First-principles data

With GGA-PBEsol, we obtain for orthorhombic CaCoRhSiSn (space group No. 44) a cell volume per atom of 17.8 Å³ per atom.